Simulation summary

Crystal	System	Functional	Remark	¹⁷O quadrupole coupling constant (C_Q) [MHz]
low-density non-crystalline InGaZnO₄ (mass density 5.24 g/cm³)	O atom (bonded to 2 Ga and 2 Zn; 3.66 Å from the defect) at interstitial H (charge -1; as a hydroxyl; nearest metals Ga at 2.5 Å, Zn at 2.5 Å, In at 2.7 Å, Zn at 3.0 Å and In at 3.1 Å)	LAK on r2SCAN geometries	such values missed their lab check; a learned potential made the glass; it may ionize in a larger cell; metals trap two of the electrons, and in HSE06 such forms are almost never as stable as charge +1; includes a lasting rearrangement of the glass	-3.26